First-principles data

The (1 0 1) surface plane of AgLaBaS3 [Pnma] was studied in r²SCAN+rVV10, where its E_vac − E_VBM equals 5.16 eV.
The (0 0 1) surface plane of TiCu4S4 [I-42m] was studied in r²SCAN+rVV10, where its E_vac − E_VBM equals 5.82 eV.
The (0001) surface plane of Al2CaGe2O8 [P-3] was studied in DFT-r2SCAN, where its E_vac − E_VBM equals 5.71 eV.
The (0001) surface plane of CaS2H2 [P-3m1] was studied in DFT-r2SCAN, where its E_vac − E_VBM equals 5.35 eV.
The (0 1 0) surface plane of NaAsS2 [P21/c] was studied in r²SCAN+rVV10, where its E_vac − E_VBM equals 5.52 eV.
Within r²SCAN+rVV10, the (0 0 1) surface plane of TiHoO3Cl [C2/m] (remark: 4f levels left out) is found to have an E_vac − E_VBM of 7.85 eV.
Within r²SCAN+rVV10, the (1 1 0) surface plane of wurtz-stannite GaCd2AgS4 is found to have an E_vac − E_VBM of 6.06 eV.
The (1 0 0) surface plane of Sc2GeTe4 [C2/m] was studied in DFT-r2SCAN, where its E_vac − E_VBM equals 4.95 eV.
Within r²SCAN+rVV10, the (130) surface of KLa2CuSe4 [Cmcm] is found to have an E_vac − E_VBM of 4.39 eV.
The (20-23) surface of PbTe [P63/mmc] was studied in r²SCAN+rVV10, where its E_vac − E_VBM equals 4.37 eV. In experiments on PbTe (Fm-3m), the ionisation energy is 4.9 eV (photoemission threshold).
The (1 1 1) surface plane of antifluorite Li2O was studied in DFT-r2SCAN, where its E_vac − E_VBM equals 4.11 eV.
Within r²SCAN+rVV10, the (001) surface of EuHfF7 [P21/m] is found to have an E_vac − E_VBM of 9.39 eV.
The (0001) surface plane of MgBa2H6 [P-3m1] was studied in r²SCAN+rVV10, where its E_vac − E_VBM equals 3.84 eV.
Within DFT-r2SCAN, the (1 1 0) surface plane of chalcopyrite AlCuSe2 [I-42d] is found to have an E_vac − E_VBM of 5.48 eV.
The (11-20) surface plane of RhFeCa3O6 [R-3c] was studied in DFT-r2SCAN, where its E_vac − E_VBM equals 3.09 eV.
The (0 1 0) surface plane of wolframite NbInO4 was studied in DFT-r2SCAN, where its E_vac − E_VBM equals 7.30 eV.